Compound; Symmetry; System; Theory; Result
rhombohedral Al₂Ba₃Si₂H₄; R-3m; -; r2SCAN+rVV10; magnetic moment per atom 0.00 μB/atom
trigonal Ag₂Pt; P-3m1; -; r²SCAN; magnetic moment per atom 0.00 μB/atom
tetragonal BiGa₄Ir₅; P4/mmm; (001) face, another cut; r²SCAN; surface energy 0.93 J m⁻²
Si: the Si(001) surface with 1 Al and 3 N added, structure 9cc9ff; -; -; PBEsol; total energy change from the initial state 0.12 eV